Computed values

Q: What does r²SCAN+U give for F$_{5}$K$_{2}$Ni (space group P2$_{1}$2$_{1}$2$_{1}$)?
A: The lowest zone-center optical mode frequency found in either magnetic configuration is 50 cm-1 and the spin-phonon shift Δω$_{s}$-ph at q = 0 is 1 cm-1.

Task: estimate the r²SCAN+U result for zinc chromite (space group Fd$\bar{3}$m).
Answer: lowest zone-center optical mode frequency found in either magnetic configuration 183 cm-1 and spin-phonon shift Δω$_{s}$-ph at q = 0 46 cm-1

Task: estimate the r²SCAN+U result for manganese metagermanate ilmenite.
Answer: lowest zone-center optical mode frequency found in either magnetic configuration 160 cm-1 and spin-phonon shift Δω$_{s}$-ph at q = 0 16 cm-1